amorphous In-Zn-O with In:Zn = 1:2, Zn atom (bonded to 4 O at 1.93 to 2.01 Å), undefected host, quenched structure no. 5
functional: HSE06 on r2SCAN geometries
remark: such values missed their lab check; a learned potential made the glass
quadrupole coupling C_Q of ⁶⁷Zn: -9.2 MHz

amorphous Ga-Zn-O with Ga:Zn = 1:5, Zn atom (bonded to 4 O; 2.95 Å from the defect) at an O vacancy holding one H (charge -1; as H on metal; the missing O was bonded to 1 Ga and 2 Zn; nearest metals Ga at 1.5 Å, Zn at 1.5 Å, Zn at 1.9 Å, Zn at 3.1 Å and Zn at 3.2 Å)
functional: HSE06 on r2SCAN geometries
remark: such values missed their lab check; a learned potential made the glass; it may ionize in a larger cell; metals trap two of the electrons, and in HSE06 such forms are almost never as stable as charge +1
quadrupole coupling C_Q of ⁶⁷Zn: -32.7 MHz

a-InGaZnO (In:Ga:Zn = 3:1:2), Zn atom (bonded to 4 O; 3.19 Å from the defect) at interstitial H (charge -1; as H on metal; nearest metals Ga at 1.7 Å, In at 1.9 Å, In at 2.3 Å, Zn at 3.2 Å and Ga at 3.5 Å)
functional: HSE06 on r2SCAN geometries
remark: such values missed their lab check; a learned potential made the glass; usually not the lowest form at this charge
quadrupole coupling C_Q of ⁶⁷Zn: 17.2 MHz

amorphous In-Ga-Zn oxide (In:Ga:Zn = 5:1:6), Zn atom (bonded to 5 O; to 6 O without the defect; 2.67 Å from the defect) at an O vacancy holding one H (charge +1; as H on metal; the missing O was bonded to 2 In and 2 Zn; nearest metals In at 1.8 Å, In at 2.1 Å, Zn at 2.4 Å, Zn at 2.7 Å and Zn at 2.9 Å)
functional: HSE06 on r2SCAN geometries
remark: such values missed their lab check; a learned potential made the glass; includes a lasting rearrangement of the glass
quadrupole coupling C_Q of ⁶⁷Zn: -20.9 MHz

a-InGaZnO (In:Ga:Zn = 1:2:1), Zn atom (bonded to 4 O; 2.76 Å from the defect) at an O vacancy holding one H (charge +1; as H on metal; the missing O was bonded to 1 In and 2 Ga; nearest metals Ga at 1.8 Å, In at 2.3 Å, Zn at 2.8 Å, Zn at 2.8 Å and Zn at 3.1 Å)
functional: r²SCAN
remark: such values missed their lab check; a learned potential made the glass
quadrupole coupling C_Q of ⁶⁷Zn: -15.9 MHz
field-gradient asymmetry η: 0.55

amorphous In-Zn-O with In:Zn = 1:3, Zn atom (bonded to 4 O at 1.95 to 2.04 Å), undefected host, quenched structure no. 7
functional: r²SCAN
remark: such values missed their lab check; a learned potential made the glass
quadrupole coupling C_Q of ⁶⁷Zn: 17.7 MHz
field-gradient asymmetry η: 0.38

a-InGaZnO (In:Ga:Zn = 2:1:3), Zn atom (bonded to 5 O at 1.95 to 2.14 Å), undefected host, quenched structure no. 6
functional: r²SCAN
remark: such values missed their lab check; a learned potential made the glass
quadrupole coupling C_Q of ⁶⁷Zn: 9.8 MHz
field-gradient asymmetry η: 0.65

amorphous Ga-Zn-O with Ga:Zn = 2:1, Zn atom (bonded to 5 O; 3.81 Å from the defect) at interstitial H (charge +1; as a hydroxyl; nearest metals Ga at 2.4 Å, Zn at 2.5 Å, Ga at 2.5 Å, Ga at 2.6 Å and Zn at 3.3 Å)
functional: HSE06 on r2SCAN geometries
remark: such values missed their lab check; a learned potential made the glass
quadrupole coupling C_Q of ⁶⁷Zn: -24.1 MHz